Computed values

crystal & symmetry & system & functional & remark & result \\
\hline
Al & Fm-3m & Ag_Al at the (111) CTB, bulk site taken as the zero of energy & RPBE on rescaled r²SCAN geometries (VASP) & not checked against measurements & E$_{seg}$ (hexagonal stacking, 0.0 Å from the fault midplane) -0.003 eV; site energy at 2.3 Å from the fault center (cubic stacking) 0.026 eV; site energy at 4.6 Å from the fault center (cubic stacking) -0.012 eV \\
free pair of neutral sulfur and arsenic atoms & - & state: lowest found, energy reference: free atoms & scalar-relativistic r²SCAN & not checked against measurements & interaction potential at an internuclear distance of 0.2 Å 9924.1 eV; interaction potential at an internuclear distance of 0.25 Å 6141.3 eV; interaction potential at an internuclear distance of 0.3 Å 3969.0 eV; interaction potential at an internuclear distance of 0.35 Å 2692.3 eV; interaction potential at an internuclear distance of 0.4 Å 1909.9 eV; interaction potential at an internuclear distance of 0.45 Å 1406.1 eV \\